Simulation summary

amorphous InGaZnO4 of low density (5.24 g/cm³), O atom (bonded to 1 Ga and 2 Zn; 2.90 Å from the defect) at an O vacancy holding two H (charge +2; as one H on metal and a hydroxyl; the missing O was bonded to 2 Ga and 1 Zn; nearest metals Ga at 1.7 Å, Ga at 1.9 Å, In at 4.0 Å, Ga at 4.0 Å and Zn at 4.2 Å)
functional: DFT (r2SCAN)
remark: not checked against measurements; a learned potential made the glass; without the cell's charged background, about 0.2 eV higher per unit of positive charge; with the core hole its sign may differ
O 1s binding energy shift without final-state effects, relative to the O average in the defect-free film: -0.56 eV
initial-state contribution to the O 1s binding energy shift, referenced to the same atom with no defect present: 0.38 eV